Computed values

DFT (r2SCAN) run on intermetallic TiVFe2 (space group Fm-3m, cubic) finished: permittivity at 633 nm (ε1) = -0.26, permittivity at 633 nm (ε2) = 19